{"formula": "half-Heusler BiCuMg", "xc": "PBEsol with spin–orbit coupling", "free-carrier plasma frequency [eV]": 3.4, "root-mean-square Fermi velocity [×10⁶ m/s]": 0.73, "logarithmic average phonon frequency ω_log [meV]": 10, "ħω̄_2 [meV]": 14, "EPC constant λ × second moment of the phonon energy ⟨ω²⟩ [meV²]": 34, "phonon energy ħω where cumulative λ(ω) reaches λ/2 [meV]": 9.2}
{"formula": "ErNi4Cd", "sg": "F-43m", "xc": "r2SCAN meta-GGA", "free-carrier plasma frequency [eV]": 3.7, "root-mean-square Fermi velocity [×10⁶ m/s]": 0.35, "logarithmic average phonon frequency ω_log [meV]": 18, "ħω̄_2 [meV]": 20, "EPC constant λ × second moment of the phonon energy ⟨ω²⟩ [meV²]": 56, "phonon energy ħω where cumulative λ(ω) reaches λ/2 [meV]": 18}
{"formula": "CuInPt2", "sg": "P4/mmm", "xc": "PBEsol with spin–orbit coupling", "plasma frequency along the a axis [eV]": 4.2, "plasma energy along the c axis [eV]": 5.7}
{"formula": "PbPd2Sm2", "sg": "P4/mbm", "xc": "r2SCAN meta-GGA", "free-carrier plasma frequency [eV]": 4.0, "root-mean-square Fermi velocity [×10⁶ m/s]": 0.54, "density of states at the Fermi level for both spins [per eV per atom]": 0.49, "electron–phonon coupling constant λ": 0.41, "transport electron-phonon coupling constant": 0.45, "λ_tr-weighted median phonon energy [meV]": 8.8}
{"formula": "Hf2InC MAX phase", "sg": "P63/mmc", "xc": "PBEsol with spin–orbit coupling", "free-carrier plasma frequency [eV]": 4.0, "root-mean-square Fermi velocity [×10⁶ m/s]": 0.65, "density of states at the Fermi level for both spins [per eV per atom]": 0.25, "electron–phonon coupling constant λ": 0.16, "transport electron-phonon coupling constant": 0.18, "λ_tr-weighted median phonon energy [meV]": 17}
{"formula": "GePdSc", "sg": "P-62m", "xc": "r2SCAN meta-GGA", "free-carrier plasma frequency [eV]": 3.8, "root-mean-square Fermi velocity [×10⁶ m/s]": 0.38, "density of states at the Fermi level for both spins [per eV per atom]": 0.65, "electron–phonon coupling constant λ": 0.63, "transport electron-phonon coupling constant": 0.63, "λ_tr-weighted median phonon energy [meV]": 12}
{"formula": "AlCuPt2", "sg": "P4/mmm", "xc": "PBEsol with spin–orbit coupling", "free-carrier plasma frequency [eV]": 3.9, "root-mean-square Fermi velocity [×10⁶ m/s]": 0.64, "logarithmic average phonon frequency ω_log [meV]": 12, "ħω̄_2 [meV]": 17, "EPC constant λ × second moment of the phonon energy ⟨ω²⟩ [meV²]": 47, "phonon energy ħω where cumulative λ(ω) reaches λ/2 [meV]": 10}
{"formula": "GeSbTi", "sg": "P4/nmm", "xc": "PBEsol with spin–orbit coupling", "plasma frequency along the a axis [eV]": 4.5, "plasma energy along the c axis [eV]": 2.3}